Calculated properties

Ag (space group Fm3̄m), substitutional indium impurity (In_Ag)
functional: LAK + defect scattering theory
residual resistivity per atomic percent in the dilute limit: 2.38 μΩ cm per at.%

the aqueous equilibrium [Ge(OH)4] + C4H6O6 ⇌ [Ge(C4H4O6)(OH)2(H2O)] + H2O, ligand, in any protonation state: L-tartrate
functional: ωB97M-V/SMD//B3LYP-D4 with 12 explicit outer waters
remark: not checked against measurements, and ωB97M-V/SMD's mean absolute error on binding constants is 1.8 log units
log_10 K (25 °C): 4.2
standard Gibbs free energy of reaction at 25 °C: -24.0 kJ/mol

In-Ga-Zn oxide (amorphous, 2:1:3 metal atomic ratio), O atom (neighbours Zn at 1.92 Å (which has 4 O), Ga at 1.97 Å (5 O), In at 2.06 Å (5 O); 2.42 Å from the defect) at an O vacancy holding one H (charge -1; as H on metal; the missing O was bonded to 2 In and 2 Zn; nearest metals Zn at 1.9 Å, In at 1.9 Å, Zn at 2.3 Å, In at 2.6 Å and Zn at 3.7 Å)
functional: r2SCAN
remark: not checked against measurements; a learned potential made the glass; it may ionize in a larger cell; metals trap two of the electrons, and in HSE06 such forms are almost never as stable as charge +1; without the cell's charged background, about 0.2 eV higher per unit of positive charge; with the core hole its sign may differ
O 1s BE shift (initial state only) vs. mean O BE of the defect-free film: -0.76 eV
initial-state O 1s core-level binding energy shift relative to the same atom in the defect-free structure: -0.69 eV

Mo(CH2CHCH2)Cp(CO)2 adsorbed on Mo(110) precovered with 2.9 CH2CHCH2 per nm², 1.75 nm² cell
functional: rev-vdW-DF2
remark: this method missed its lab check on clean surfaces; the layer rearranges into a higher form than its reference, and a lower one may exist; an adsorbed state may be short-lived; the search may have missed a lower arrangement of the layer
adsorption energy, with more negative values meaning stronger binding: -2.40 eV

amorphous indium gallium zinc oxide (In:Ga:Zn = 4:1:1 in atomic ratio) with interstitial oxygen, at a site where it rests at charge 0 as a peroxide ion, with O bonded to Zn at 2.04 Å, In at 2.20 Å, In at 2.46 Å, and O bonded to In at 2.10 Å, In at 2.35 Å
functional: HSE06
remark: a learned potential made the glass; not checked against measurements, and a related check on crystals missed; the RPA puts such levels lower in energy; one site in one model
transition level ε(0/2-) measured down from the CBM: 0.75 eV

otherwise H-covered 4H-SiC(0001) with bilayer steps, reaction NH3(g) → NH2* + H* (dissociative adsorption) at two neighbouring atoms of a step's edge (bare C and bare C), 2.62 nm² cell
functional: transition-state theory on RPBE//r2SCAN+rVV10
remark: r2SCAN+rVV10 missed its lab check on barriers; a spin crossing wasn't calculated
log10(rate/s⁻¹) per free site from the gas at 1 Torr, 1100 °C: 2.9
log10(rate/s⁻¹) per free site from the gas at 1 Torr, 1350 °C: 2.7
log10(rate/s⁻¹) per free site from the gas at 1 Torr, 1600 °C: 2.6

reaction [Zr(OH)₄(H₂O)₂] + HCO₃⁻ + H⁺ ⇌ [Zr(CO₃)(OH)₂(H₂O)₃] + H₂O in aqueous solution, ligand, in any protonation state: carbonate
functional: PBE0-D3(BJ)/SMD//B3LYP-D4 with no outer waters and a literature proton hydration energy
remark: not checked against measurements, and ωB97M-V/SMD's mean absolute error on binding constants is 8.1 log units
log_10 K (25 °C): 12.0

Si(110) with a monolayer of H (one on each outermost Si atom), etch step (*Si)(*SiH)SiF2 → the surface without it + SiF2(g) (SiF2 leaving; once the site has reacted with 1 HF), 1.25 nm² cell
functional: HSE06-D3(BJ)//r2SCAN+rVV10 with a ωB97M-V cluster correction
remark: r2SCAN+rVV10 missed its lab check on barriers
reaction barrier: 2.30 eV
E_a,rev (from adsorbed products): 0.91 eV

cyclo[CH(SiCl₂)CHCHCHCH] adsorbate on the Si-terminated (112) facet of tetragonal MoSi₂
functional: rev-vdW-DF2
remark: the surface itself rearranges
net Bader charge of the adsorbate: -2.47 e
adsorption-induced work function change at a coverage of one adsorbate per 1.24 nm²: -0.08 eV
wavenumber of the stiffest harmonic adsorbate mode: 2981 cm⁻¹

O-vacancy defect near the interface of an amorphous SiO₂ film on amorphous InGaZnO₄, 0.7 Å into the amorphous InGaZnO4 from interface 2, at a site bonded to 1 In + 1 Si + 1 Zn
functional: HSE06
remark: one site in one model
M_tot (spin) for charge state +2: 0.00 Bohr magnetons
closest Zn···In approach across the vacancy at charge state +2: 3.46 angstrom

ZrO₂ (amorphous), reaction Zr-O + H2O → Zr-OH + H-O of one molecule with one Zr-O bond, at one 1.96 Å bond picked for a low product, with the attacked Zr bonded to 6 O, and the leaving O to 2 Zr at an angle of 146° to the bond, in the product
functional: r2SCAN+rVV10
remark: a learned potential made the glass; other bonds change too; the attacked bond doesn't fully break
Zr–O distance for the scissile bond (attacked to departing atom): 2.40 angstrom
interatomic distance from the attacked Zr center to the O of the reacting molecule: 2.17 angstrom
distance between the O of the molecule and the transferred H: 2.65 angstrom
internuclear distance r from the migrating H to the leaving-group O: 0.99 angstrom

the gas-phase dissociative electron attachment e⁻ + Pd(PMe3) → Pd⁻ + PMe3
functional: CCSD(T)//ωB97X-D3(BJ)
remark: not checked against measurements
0 K thermochemical threshold energy: 1.62 eV